First-principles data

spinel manganese(II) chromite by r2SCAN => Weiss temperature -243 K [lab value: Curie-Weiss temperature -350 K (spinel)]
triclinic B2BaFeO6 in P-1 by r2SCAN with spin–orbit coupling => MAE density 1.06 MJ/m³
CrRh6Ga in P4/mmm by r2SCAN => mean spins by Hirshfeld partitioning (Cr) 2.25 μB
monoclinic C12H8Cl2FeN4 in P2_1/c by r2SCAN+rVV10 => mean-field ordering temperature 44 K, Weiss temperature -63 K, magnon band width 4.6 meV, speed of the fastest magnons 2.1 km s⁻¹
orthorhombic Co2GaLaN in Cmcm by r2SCAN with spin–orbit coupling => MAE density 0.55 MJ/m³, anisotropy energy E_ani 0.13 meV per magnetic atom
Sc3FeZn2 in P4/mmm by r2SCAN => mean spins by Hirshfeld partitioning (Fe) 2.12 μB
monoclinic AgBa3O8Si2 in C2/m by r2SCAN shifted to the HSE06 gap => direct absorption coefficient at 589 nm 22 per μm
Ba2InNbO6 in Fm-3m, Nb on In's site, in the growth that favours it most by r2SCAN with HSE06 band edges (remark: further charges may be stable) => defect formation energy ΔH_D,q (q = +2, E_F = E_V) -6.80 eV, defect formation energy ΔH_D,q (q = +1, E_F = E_V) -2.69 eV, defect formation energy ΔH_D,q (q = 0, E_F = E_V) 1.46 eV, defect formation energy ΔH_D,q (q = -1, E_F = E_V) 5.63 eV
monoclinic Mg2Na3O6Tc in C2/m by r2SCAN shifted to the HSE06 gap => direct absorption coefficient at 589 nm 30 per μm
orthorhombic As4Ca3In2 in Pnnm, positive charge carriers (holes) by HSE06 with spin–orbit coupling => peak τ-scaled power factor σS²/τ at 300 K under the constraint abs(S) ≥ 100 μV K⁻¹ 2.2 ×10¹⁰ W/(m K² s)
cubic Au3Ni4O12Y in Im-3 by r2SCAN+U => elastic tensor component C44 65.0 GPa
rock-salt MgO (100)/eulytite-type Bi4Ge3O12 (110) heterojunction by r2SCAN+rVV10 with HSE06 band edges (remark: this method missed its lab check) => ΔE_c (MgO relative to Bi4Ge3O12) 2.03 eV